a-InGaO (In:Ga = 1:5), O atom (bonded to 3 Ga; 2.96 Å from the defect) at an O vacancy (charge +2; the missing O was bonded to 1 In and 2 Ga; nearest metals Ga at 2.2 Å, Ga at 2.4 Å, Ga at 2.8 Å, Ga at 2.8 Å and In at 2.9 Å) by r2SCAN meta-GGA (remark: not checked against measurements; a learned potential made the glass; without the cell's charged background, about 0.2 eV higher per unit of positive charge; with the core hole its sign may differ) -> O 1s binding energy shift in the initial-state approximation, relative to the O mean in the pristine film 0.13 eV, initial-state O 1s core-level shift (CLS) from the same atom's binding energy in the pristine structure 0.34 eV
amorphous In-Ga-Zn-O (In:Ga:Zn = 10:1:1), O atom (neighbours Zn at 1.93 Å (which has 3 O), In at 2.03 Å (5 O), In at 2.11 Å (5 O); 3.52 Å from the defect) at an O vacancy holding one H (charge +1; as H on metal; the missing O was bonded to 3 In and 1 Zn; nearest metals In at 2.2 Å, In at 2.3 Å, Zn at 2.7 Å, In at 2.7 Å and Zn at 3.6 Å) by r2SCAN meta-GGA (remark: not checked against measurements; a learned potential made the glass; without the cell's charged background, about 0.2 eV higher per unit of positive charge; with the core hole its sign may differ) -> O 1s binding energy shift in the initial-state approximation, relative to the O mean in the pristine film 0.25 eV, initial-state O 1s core-level shift (CLS) from the same atom's binding energy in the pristine structure 0.50 eV